Simulation summary

With GFN1-xTB (tight binding), we obtain for Ga4PAs3 (I-42m) a volume of 23.6 Å³ per atom.